Compound & Symmetry & Case & Theory & Remark & Result \\
\hline
HfF4(100) & - & ligand transfer F* + WCl6 → Cl* + WFCl5, which hands Cl to a top Hf atom (originally bonded to 6 F), 1.52 nm² cell & rev-vdW-DF2//r2SCAN+rVV10 & r2SCAN+rVV10 missed its lab check on barriers & intrinsic activation energy (relative to the adsorbed reactant) 0.81 eV; energy of the TS referenced to the separated reactants 0.17 eV; ETS − E_products(ads) 0.74 eV \\
amorphous In-Ga-Zn oxide (In:Ga:Zn = 4:1:1) & - & Zn atom (bonded to 5 O at 2.00 to 2.20 Å), defect-free, quenched sample 6 & LAK on r2SCAN geometries & such values missed their lab check; a learned potential made the glass & ⁶⁷Zn quadrupolar coupling constant C_Q -12.2 MHz \\
NbSi2 & #180 & Mo solute, rich limits set by the pure elements or spontaneous vacancies, ignoring other compounds & optB86b-vdW on r2SCAN geometries & the same calculation in r2SCAN missed its lab check; this route is in doubt & activation energy for Nb-vacancy-mediated diffusion at equilibrium under Nb-rich conditions, referenced to the most stable site 8.45 eV; Si-rich equilibrium activation enthalpy of diffusion via V_Nb, with its most stable site as the zero of energy 6.85 eV \\
amorphous oxide of In and Ga in the atomic ratio 3:1 & - & O atom (of a hydroxyl; neighbours In at 2.29 Å (which has 6 O), In at 2.40 Å (6 O), In at 2.44 Å (6 O); H at 0.981 Å; 0.98 Å from the defect) at interstitial H (charge +1; as a hydroxyl; nearest metals In at 2.5 Å, In at 2.7 Å, In at 2.9 Å, In at 3.2 Å and In at 3.3 Å) & r2SCAN with half a core hole & such values missed their lab check; a learned potential made the glass & O K-edge absorption onset shift relative to the same atom without the defect 1.90 eV; O K-edge NEXAFS centroid shift referenced to the same atom without the defect 1.73 eV \\
the gas-phase protolysis Ta(OH)3Br2 + H2O → Ta(OH)4Br + HBr & - & - & transition-state theory with Eckart tunneling on ωB97M-V//ωB97X-D3(BJ) & this method missed its lab check on rates; overstated, as the saddle lies below the reactants & log10 of the high-pressure-limit rate constant (cm³ molecule⁻¹ s⁻¹) at 100 °C -12.7; log10 of the high-pressure-limit rate constant (cm³ molecule⁻¹ s⁻¹) at 200 °C -13.0; log10 of the high-pressure-limit rate constant (cm³ molecule⁻¹ s⁻¹) at 300 °C -13.2; log10 of the high-pressure-limit rate constant (cm³ molecule⁻¹ s⁻¹) at 400 °C -13.3 \\
an O vacancy near the interface of amorphous Al2O3 on SnO(001) & - & 2.7 Å into the SnO from interface 1 & r2SCAN+rVV10 & one site in one model; one charge is only metastable; includes a wider rearrangement of the stack; a lower state of another sort isn't counted; the same calculation in HSE06 missed its lab check & ε(+2/+1) − E_VBM, SnO 0.82 eV; ε(+2/0) − E_VBM, SnO 0.73 eV \\
Y-doped Σ9 (114)[1-10] symmetric tilt grain boundary in bcc Mo & - & one solute atom per 0.84 nm² & DFT-r2SCAN & only its sign was checked against measurements & Rice-Wang strengthening energy per solute atom (positive = strengthening, negative = embrittling), solute in its most stable site on either fracture surface -0.74 eV; change in work of separation per unit area (solute at its most stable site on either fracture surface) -0.14 J m-2 \\
aqueous-phase scission of the Si-N linkage of the cluster Si(NH2)2(OH)-N(SiH3)2 (model for Si3N4) by HO2⁻, keeping the anion's O-O bond unbroken & - & 3 further explicit waters, etchant at 1 mol/L, associative path & ωB97M-V/SMD//B3LYP-D4 & this method missed its lab check; ωB97M-V's Si-N barriers are far below those from measured etch rates & gas-phase electronic term ΔE‡_gas of the Gibbs energy of activation at 25 °C 14.8 kJ/mol; continuum solvation contribution to the Gibbs energy of activation at 25 °C -23.1 kJ/mol; vibrational zero-point term in the activation Gibbs energy at T = 25 °C 12.9 kJ/mol; thermal enthalpy contribution to ΔG‡ at 25 °C -1.1 kJ/mol; −TΔS‡ at 25 °C 52.5 kJ/mol \\
zeta-Nb2O5 & - & In at the Nb position (InNb) & DFT-r2SCAN & - & Δr(In) from the lattice site, q = 0 0.10 angstrom \\
the aqueous oxidation of the Si-Si bond of Si(SiH3)(OH)2-SiH3 (a cluster model of silicon) by H2SO5 & - & 3 further explicit waters, etchant at 1 mol/L, its parts already together, one-step oxidation & ωB97M-V/SMD//B3LYP-D4 & this method missed its lab check & electronic energy of the transition state relative to the separated reactants (2 Si-O bonds form, Si-Si breaks, O-O breaks and 2 H transfers) 40.0 kJ/mol \\
wurtzite AlN & - & Zr at the Al position next to Be at the Al position (ZrAl–BeAl), in its lowest form at each charge & DD-r2SCAN & its two charges lie on unlike sites or axes; not checked against measurements & (+1/0) charge transition level above the VBM 0.97 eV; pressure derivative of the (+1/0) level position above the valence-band maximum -20 meV/GPa; ∂(E_CBM − ε(+1/0))/∂P 64 meV/GPa \\
bare InAs(110) surface & - & etch step (*As)(*AsH)(*F)InF2 → the surface without it + InF3(g) (InF3 leaving; once the site has reacted with 3 HF), 1.57 nm² cell & rev-vdW-DF2//r2SCAN+rVV10 & not checked against measurements & net reaction energy after product desorption 2.11 eV; energy to desorb the gaseous product 2.04 eV \\
the product complex of the gas-phase ligand exchange HfF4 + Ga(CH3)3 → Hf(CH3)F3 + Ga(CH3)2F & - & singlet & PW6B95-D3(BJ)//ωB97X-D3(BJ) & not checked against measurements & H_rel (298 K, separated reactants as zero) -62.5 kJ/mol \\
β-Ga2O3 & C2/m & N on O's site next to a vacancy of Ga, on the Ga site with 4 O neighbours at a mean 1.84 Å and the O site with 3 Ga neighbours at a mean 1.87 Å, net spin 2 μB at charge 0 and 1 μB at charge -1 & DFT-HSE06 & one charge is never the lowest (negative U) & mass-weighted atomic displacement between the relaxed 0 and -1 charge states 4.28 amu^½ Å; largest shift in atomic position between the relaxed 0 and -1 charge states 0.38 angstrom \\
monoclinic ZrO2 & #14 & N at the O position next to Ge at the Zr position (NO–GeZr), charge +1, on the O site with 3 Zr at 2.05 to 2.16 Å & DFT-r2SCAN & such values missed their lab check & O 1s binding energy shift relative to defect-free bulk in the initial-state approximation (single atom 2.1 Å from the defect centre) 2.12 eV; O 1s binding energy shift relative to defect-free bulk in the initial-state approximation (single atom 2.2 Å from the defect centre) 0.45 eV; O 1s binding energy shift relative to defect-free bulk in the initial-state approximation (single atom 2.4 Å from the defect centre) 0.71 eV; O 1s binding energy shift relative to defect-free bulk in the initial-state approximation (single atom 2.6 Å from the defect centre) 0.40 eV; O 1s binding energy shift relative to defect-free bulk in the initial-state approximation (single atom 2.8 Å from the defect centre) -0.56 eV; initial-state O 1s BE shift vs. pristine bulk (one atom at 3.1 Å from the defect center, lower-valued of 2 distinct environments there) 0.25 eV \\
a regular Si-N bond near the interface of nitrided SiO2 on the polar faces of 4H-SiC & - & 0.3 Å into the amorphous SiO2 from interface 1, the Si face, (0001), of 4H-SiC against nitrided SiO2, total charge 0, reaction: Si-N + NH3 → Si-NH2 + H-N & r2SCAN+rVV10 + transition-state theory with a kT/h prefactor & one path at one site in one model; more than one step, with one saddle converged; not checked against measurements & order of magnitude, log10(k/s⁻¹), of the forward rate with zero-point vibrational energy correction at 125 °C -24.5; order of magnitude, log10(k/s⁻¹), of the forward rate with zero-point vibrational energy correction at 400 °C -9.0; log10(k_rev/s⁻¹) with zero-point energy correction at 125 °C 2.4; log10(k_rev/s⁻¹) with zero-point energy correction at 400 °C 6.9 \\
SnO2 (amorphous) & - & reaction Sn-O + HCl → Sn-Cl + H-O of one molecule with one Sn-O bond, at one 2.22 Å bond picked as typical, with the attacked Sn bonded to 7 O, and the leaving O to 3 Sn at angles of 113° and 139° to the bond & PBE0-D3(BJ) on r2SCAN+rVV10 geometries & a learned potential made the glass; the molecule falls apart with no barrier; the attacked bond doesn't fully break & theoretical zone-centre energy gap of the cell at the product geometry 2.72 eV \\
a Wulff-shaped particle of tetragonal (P42/nmc) HfO2 & - & with water at a chemical potential of -1.0 eV from a free molecule's energy at 0 K, from bulk and surface energies alone & r2SCAN on r2SCAN+rVV10 geometries & the same calculation in r2SCAN+rVV10 missed its lab check; rough under about 2 nm & equivalent sphere diameter below which it is more stable than the monoclinic (P21/c) phase (at that phase's density) 0.60 nm \\
bilayer of boron phosphide on WSSe (S-W-Se from the bottom) in AbA Ab stacking & - & sites lettered from the bottom, anions in capitals, strained to a common lattice & HSE06-D3(BJ) on r2SCAN+rVV10 geometries & not checked against measurements & ΔV (top vacuum − bottom vacuum) 793.0 mV \\
initially bare Si(111), with adatoms and rest atoms (2×2), after adsorbing 7.8 HF per nm² & - & reaction HF(g) → HF(surface, split or whole), 1.53 nm² cell & HSE06//r2SCAN+rVV10 & r2SCAN+rVV10 missed its lab check on metals; a rebuilt layer, which a real surface needn't reach & cumulative average reaction energy up to this coverage, starting from zero -2.13 eV; average reaction energy from 5.9 per nm² to this coverage -0.58 eV \\
a-InGaZnO (In:Ga:Zn = 1:4:1) & - & O atom (neighbours Ga at 1.87 Å (which has 4 O), Ga at 1.90 Å (5 O), Zn at 2.00 Å (4 O)), defect-free, quenched sample 4 & LAK ΔSCF on r2SCAN geometries & not checked against measurements; a learned potential made the glass & O 1s core-level shift (CLS) from the mean O binding energy in the pristine film -0.31 eV \\
TiSi & Pnma & dissolved Re, rich limits set by the pure elements or spontaneous vacancies, ignoring other compounds & optB86b-vdW on r2SCAN geometries & the same calculation in r2SCAN missed its lab check & activation energy for Ti-vacancy-mediated diffusion at equilibrium under Ti-rich conditions, referenced to the most stable site 7.20 eV; Si-rich equilibrium activation enthalpy of diffusion via V_Ti, with its most stable site as the zero of energy 4.70 eV \\
RuSi & #221 & Re diffusion by exchange with a vacancy, on Si's site, paired with a vacancy of Si & PBEsol on r2SCAN geometries & the same calculation in r2SCAN missed its lab check; may not be converged with the cell's size & Q at fixed vacancy concentration 1.93 eV \\
otherwise bare In0.5Ga0.5As(110) & - & reaction H* + H* → H2(g) (recombinative desorption) at two bonded surface atoms (Ga-H and As-H), 1.46 nm² cell & rev-vdW-DF2//r2SCAN+rVV10 & not checked against measurements; one random arrangement of the alloy & reaction energy including product desorption -0.08 eV; ΔE(ads. products), pre-desorption reaction energy -0.14 eV; desorption energy of the volatile product 0.06 eV \\
Zn on Ni's site in amorphous Ni50Ta50 & - & mean over sites & RPBE on r2SCAN geometries & the same calculation in r2SCAN missed its lab check; a learned potential made the glass; only 2 sites gave a value; sites were chosen for an easy hop of the host's atom & vacancy-hop activation energy relative to Ni self-diffusion (migration barrier difference minus binding energy) -0.01 eV \\
regular aluminum–oxygen bond near the interface of Al2O3 on silicon(001) & - & 1.8 Å into the amorphous Al2O3 from interface 1, the upper (001) face of Si against Al2O3, total charge 0, reaction: Al-O + H2O → Al-OH + H-O & DFT-r2SCAN & one path at one site in one model; an end point may not be fully relaxed; the path dips below its start; not checked against measurements & relative energy of the initial state (zero: separated neutral site and H2O gas molecule) -0.08 eV \\
zircon-type ZrSiO4 & - & O vacancy next to P at the Si position (VO–PSi), charge +1, atom: Zr with 7 O at 2.06 to 2.27 Å, 2.2 Å from the defect & DFT-r2SCAN & - & ground-state Bader charge of Zr 2.70 e; Bader charge difference Δq of Zr (defective minus pristine crystal) -0.05 e \\
Al & #225 & V solute substituting for Al at the 60° dislocation with Burgers vector 1/2⟨110⟩, Burgers vector 1/2⟨110⟩, line along ⟨110⟩, glide plane (111), one defect per 8.5 Å of line & DFT-PBEsol & - & nearest-neighbor distance of V in the bulk 2.76 angstrom; Löwdin partial charge of V in bulk material 0.46 e \\
bare Nb(110) & - & reaction CoCp(CO)2 → Co(C5H5)(CO)* + CO* (dissociative adsorption), 1.23 nm² cell & r2SCAN+rVV10 & - & Bader net atomic charge on the reacting Co atom, transition state 0.28 e; Bader net atomic charge on the reacting C atom, transition state -0.18 e \\
ZrSi2 & #63 & K solute, rich limits set by the pure elements or spontaneous vacancies, ignoring other compounds & DFT-r2SCAN & this method missed its lab check & Zr-rich equilibrium activation enthalpy of diffusion via V_Si, with its most stable site as the zero of energy 0.87 eV; activation energy for Si-vacancy-mediated diffusion at equilibrium under Si-rich conditions, referenced to the most stable site 2.67 eV \\
gaseous Ga(CF3) & - & name: (trifluoromethyl)gallium & G0W0@ωB97X-D3(BJ)//ωB97X-D3(BJ) & not checked against measurements & electron binding energy of occupied level 2, numbered downward from the highest with degenerate levels taken together 13.4 eV; electron binding energy of occupied level 3, numbered downward from the highest with degenerate levels taken together 14.5 eV; electron binding energy of occupied level 4, numbered downward from the highest with degenerate levels taken together 15.1 eV; electron binding energy of occupied level 5, numbered downward from the highest with degenerate levels taken together 16.1 eV; electron binding energy of occupied level 6, numbered downward from the highest with degenerate levels taken together 18.5 eV; electron binding energy of occupied level 7, numbered downward from the highest with degenerate levels taken together 19.1 eV \\
the aqueous cleavage of the Si-O bond of Si(OH)F2-OSiH3 (a cluster model of SiO2) by HF & - & no further explicit waters, etchant at 1 mol/L, an alternative to the lowest path found, associative path & LC-ωPBE-D3(BJ)/SMD//B3LYP-D4 & this method missed its lab check & Δ‡G at 25 °C (greatest increase from the reactants or any preceding local minimum) 100.5 kJ/mol \\